DFT results

[r2SCAN, for the best-conducting or the mean polarisation] lithium magnesium hafnium nitride (Li5MgHf18N24) (Cm): energy of the lowest plasmon for the best-conducting or the mean polarisation = 1.99 eV